Simulation summary

According to optB86b-vdW, Y3IrAl3SnGe in P3, no. 143 has a density of electronic states g(E) within roughly 0.4 eV on either side of the Fermi level of 0.300 states/eV per atom. At the r2SCAN meta-GGA level, the hafnium titanium copper telluride HfTi5CuTe2 in Amm2, no. 38 shows a density of electronic states g(E) within roughly 0.4 eV on either side of the Fermi level of 0.723 states/eV per atom and a mixing energy relative to Hf6CuTe2 and Ti6CuTe2 in the P-62m structure of 22.62 meV per atom. At the HSE06+D3(BJ) level, O substituting for S in TaS2 in R-3m (5.56% O) (remark: doubtful: a reported test of magnetic order or of stability may not show what is said of it) shows a density of electronic states g(E) within roughly 0.4 eV on either side of the Fermi level of 0.261 states/eV per atom. At the HISS+SOC level, a Mg-for-Sc substitution (MgSc) (12-fold site) in scandium palladium silicide Sc5Pd4Si6 in C2/m, no. 12 (on 1 of 10 sublattice sites) shows a density of electronic states g(E) within roughly 0.4 eV on either side of the Fermi level of 0.220 states/eV per atom.